compound & space group & functional & remark & CaZn$_2$P$_2$–SrZn$_2$P$_2$ mixing energy (P$\bar{3}$m1 endmembers as reference) [meV atom⁻¹] \\
\hline
CaP$_4$SrZn$_4$ & C2/m & DFT-PBE & doubtful: it includes the strain energy of another functional's geometry & 5.257 \\